We ran HSE06 on r2SCAN geometries on an extra Rh atom in amorphous MgAl2O4 (Fermi level at mid-gap) (remark: not checked against measurements; a learned potential made the glass) and found that its equilibrium charge state is 1 e.

We ran rev-vdW-DF2 on the reaction Si3H8* → SiH3SiH2* + SiH3* on Ni-terminated δ-Ni2Si(100) (axes b < a < c) precovered with 2.9 CH2CHCH2 per nm² (1.05 nm² cell) (remark: not checked against measurements; the layer rearranges into a higher form than its reference, and a lower one may exist; an adsorbate has partly split; it may split as it lands) and found that its reaction energy E_rxn, non-interacting separate adsorbates is -0.78 eV.

When a vacancy of As next to interstitial H in cubic BAs (F-43m) (charge +1, C3v symmetry, atom: the defect's H, with 1 B as neighbours) is calculated with DFT (r2SCAN), the ωE (stiffest axis, all other atoms clamped) is 2371 cm^-1, the middle principal Einstein frequency of the atom with the rest of the lattice held fixed is 816 cm^-1 and the single-atom vibrational frequency in the softest direction with all other atoms frozen is 816 cm^-1.

When Hhfac adsorbed on Rh(100) (Hhfac: hexafluoroacetylacetone (enol)) is calculated with detailed balance with unit sticking on r2SCAN+rVV10//rev-vdW-DF2 (remark: the same calculation in rev-vdW-DF2 missed its lab check on binding energies), the log10 of the rate constant for desorption in s⁻¹ at 200 °C is -13.1, the log10 of the rate constant for desorption in s⁻¹ at 300 °C is -7.5 and the log10 of the rate constant for desorption in s⁻¹ at 400 °C is -3.6.

We ran ωB97X-D3(BJ) on gas-phase ligand exchange between GeCl4 and Ga(CH3)3 to form GeCl3CH3 and Ga(CH3)2Cl and found that its ΔrS(298 K, 1 bar) is 13.2 J/(mol K) and its ΣZPE(products) − ΣZPE(reactants) is 4.8 kJ/mol.

When the F interstitial in vanadium mononitride (VN) (P-6m2) (most stable site, F next to 3 V and 6 N, F taken from HF with release of H2) is calculated with PBEsol on rescaled r2SCAN geometries (remark: not checked against measurements), the E_sol (no ZPE) is 5.19 eV and the energy of dissolution (r2SCAN ZPVE included) is 5.20 eV.

When the Ti(C6H6)2* → Ti(C6H6)* + C6H6* step on Si-terminated C54 TiSi2(111) at an Cl pre-coverage of 8.8 nm⁻² (1.82 nm² cell) is calculated with harmonic transition-state theory on RPBE//rev-vdW-DF2 (remark: the surface itself rearranges; an adsorbed state may be short-lived; the layer has a lower arrangement that the search missed; the barrier may be far too high, as the path may not begin at the reactant's lowest pose; the layer rearranges into a higher form than its reference, and a lower one may exist; may include a further rebuilding of the surface; DFT didn't follow the whole path; may be too fast, as any rise to the separated fragments isn't counted), the log10 of the forward rate constant in s⁻¹ at 200 °C is 7.6, the log10 of the forward rate constant in s⁻¹ at 300 °C is 8.5 and the log10 of the forward rate constant in s⁻¹ at 400 °C is 9.1.

We ran ωB97M-V/SMD//B3LYP-D4 with no outer waters on aqueous [TiCl2(OH)3(H2O)]²⁻ (distorted octahedral, doublet) and found that its lowest Ti–Cl WBI is 0.31, its maximum Ti–Cl Wiberg bond index is 0.34, its min. Ti–O(hydroxo) Wiberg bond order (WBO) is 0.64, its maximum Ti–OH Wiberg bond index is 0.79 and its Ti–O(H2O) WBI is 0.18.

We ran rev-vdW-DF2 on an ordered monolayer of the sulfonic acid C8H18O3S (R-SO3H → RSO3* + H*, R = octyl, H* on a surface anion) on uncoated MgO(100) substrate (3.25 molecules per nm², 2 per cell) (remark: this kind of calculation missed its lab check; such changes were mostly too negative) and found that its work function shift relative to the uncoated surface, from the vacuum potential step in the absence of band bending is 0.88 eV.

We ran hybrid DFT (HSE06) on the Mn interstitial in zincblende Si0.5Ge0.5 (an ordered alloy, charge +1, spin 2, about C3v symmetry, nucleus: Ge with 4 Si at 2.40 to 2.46 Å and 1 Mn at 2.81 Å, 2.81 Å from the atom with the most spin, mean of 3 alike) (remark: the isotropic part lacks core polarization) and found that its ⁷³Ge isotropic HF parameter a is -2.63 MHz and its uniaxial part (A∥ − A_iso)/2 of the Ge-73 hyperfine tensor is -0.65 MHz.

When Ni(dmap)2 adsorbed on Al-terminated Ni2Al3(10-11) (dmap: 1-dimethylamino-2-propoxide) is calculated with rev-vdW-DF2 (remark: this method missed its lab check), the ΔE_ads (negative for stable adsorption) is -5.39 eV and the formation energy relative to Ni(s), CH4(g), H2O(g), NH3(g) and H2(g) is 4.42 eV.

We ran rev-vdW-DF2 on the band of the skeletal bend at CH bonded to two C and Ru (mixed with the bend of CH bonded to two C and Ru; skeletal bend at Ru bonded to two C and 9 Ru; the higher in wavenumber of 2 such; one mode per cell) at the reacting site after the step C5H5* → C5H4* + H* (earlier: Cp is adsorbed alone) on adsorbate-free Ru(0001) (1.0 nm² cell) (remark: not checked against measurements; the product may have lower forms) and found that its IR intensity per cell with the field normal to the surface is 0.0 km/mol.

We ran optB88-vdW//rev-vdW-DF2 on CH3CH2CH2CH3 on Co/Si-terminated CoSi2(110) (remark: the same calculation in rev-vdW-DF2 missed its lab check) and found that its ΔE_ads (negative for stable adsorption) is -0.54 eV and its formation energy with CH4(g) and H2(g) as reference states is 1.42 eV.

When an O atom (bonded to 2 In and 2 Zn; 2.96 Å from the defect) at an O vacancy holding one H (charge +1; as H on metal; the missing O was bonded to 1 In and 3 Zn; nearest metals Zn at 1.7 Å, Zn at 2.0 Å, Zn at 2.3 Å, In at 2.8 Å and In at 3.1 Å) in amorphous In-Zn oxide (In:Zn = 1:2) is calculated with HSE06 on r2SCAN geometries (remark: such values missed their lab check; a learned potential made the glass; includes a lasting rearrangement of the glass), the C_Q(¹⁷O) is -3.61 MHz.

We ran DD-PBE0 on HSE06 geometries on As-site C adjacent to an As vacancy in ZB gallium(III) arsenide (charge -1, spin 1/2, about C1 symmetry, nucleus: Ga with 4 As at 2.45 to 2.48 Å, 4.09 Å from the atom with the most spin) (remark: this charge is never the stable one; the isotropic part lacks core polarization) and found that its gallium-69 contact hyperfine constant is 170 MHz and its b(⁶⁹Ga) (axial hf term, A∥ = a + 2b) is 5.51 MHz.

We ran RPBE//r2SCAN+rVV10 on the reaction Ti(HCOO)3* + F* → Ti vacancy + TiF(HCOO)3(g) at a top Ti atom (originally bonded to 4 O and 2 F) on (101) facet of anatase TiO2, fluorinated with 10.3 F per nm² (1.16 nm² cell) (remark: not checked against measurements) and found that its energy change on desorption of the etch product is 0.61 eV.

We ran HSE06-D3(BJ)//r2SCAN+rVV10 on the reaction SiHCl(g) → SiHCl* (addition to dangling bonds; the Si atom bridges the two sites) at the two atoms of one dimer (bare Si and bare Si) on otherwise H-terminated 3C-SiC(001)-(2×1) surface (1.52 nm² cell) (remark: not checked against measurements) and found that its reaction energy relative to the separated reactants, product at the best site found is -3.67 eV.

We ran HSE06 on r2SCAN geometries on one impact of a neutral 25 eV Ar atom on α-cristobalite SiO2(101) with 4.9 single silanols per nm², after adding 2.5 HF per nm² (incident along the normal, aimed at a point 0.1 Å from the highest Si atom, on a line that passes 0.65 Å from F 0.4 Å above the top and 0.10 Å from Si 1.1 Å below the top, slab at 0 K, at the moment of the greatest force on the projectile) (remark: not checked against measurements; one trajectory, not a mean) and found that its system potential energy measured from that of the unperturbed target and the free projectile is 8.13 eV.

We ran hybrid DFT (HSE06) on Ga-site B adjacent to a N vacancy in hexagonal gallium(III) nitride (net spin 0 μB at charge +3 and 1 μB at charge +2) (remark: one charge is never the lowest (negative U); such barriers missed their lab check, and real ones can be far lower) and found that its Marcus activation energy for electron capture by the defect in charge state +3 is 0.42 eV, its classical hole-capture energy barrier from the crossing of the configuration-coordinate curves, initial charge +2 is 0.00 eV and its hole capture barrier from Marcus theory (initial charge state +2) is 0.00 eV.

When anatase TiO2 with 3 B for Ti and 1 interstitial B in 12 formula units (lowest arrangement found, stress-free, space group P1, the ideal anatase cell's axes a ≤ b) is calculated with DFT (LDA) (remark: the same calculation in PBEsol on the r2SCAN+rVV10 structure missed its lab check), the ε∞,aa is 5.43, the bb component of the electronic dielectric tensor is 5.26 and the ε∞ along c is 4.97.

When La on Hf's site next to Ta on Hf's site in HfZrO4 (Pc) (an ordered alloy, in its lowest form at each charge) is calculated with hybrid DFT (HSE06) (remark: not checked against measurements), the relaxation volume for q = -1, EF at the VBM is 13.0 Å³ and the ΔV_rel (q = -1, EF = EC) is 11.2 Å³.

We ran r2SCAN on r2SCAN+rVV10 geometries on an N atom (bonded to 2 C and Hf, and to Mo of the surface; one of 2 alike) of intact adsorbed Hf(NEtMe)4 on Mo(110) with one threefold-site O atom per two top-layer Mo atoms (2×1 periodicity) (coverage 0.55 per nm²) (remark: at best metastable, as a reacted form is lower) and found that its atoms-in-molecules (AIM) charge on N in the ground state is -1.20 e, its net Bader charge of the core-ionized nitrogen atom, core-hole charge included is -1.18 e and its gain in QTAIM electron population of the adsorbate due to the core hole (exaggerates the charge transfer) is 0.51.

We ran HSE06 ΔSCF on r2SCAN geometries on an O atom (neighbours Ga at 1.83 Å (which has 4 O), Ga at 1.89 Å (4 O), Ga at 1.99 Å (5 O); 2.67 Å from the defect) at interstitial H (charge -1; as H on metal; nearest metals In at 1.8 Å, Ga at 1.9 Å, Ga at 2.6 Å, In at 2.7 Å and Ga at 3.2 Å) in a-InGaO (In:Ga = 1:2) (remark: not checked against measurements; a learned potential made the glass; usually not the lowest form at this charge; without the cell's charged background, about 0.2 eV higher per unit of positive charge) and found that its O 1s core-level binding energy shift relative to the O average in the defect-free film is 0.45 eV.

When rock-salt ZnS doped with 33.3 at.% Ca (cation basis) (stress-free, one quasi-random Zn32Ca16S48 cell) is calculated with DFT (LDA) (remark: not checked against measurements), the unit-cell parameter a is 5.258 angstrom.